Computed values

Within OFR2, Zr2HfSc (#65) is found to have a calculated band gap of 0.00 eV.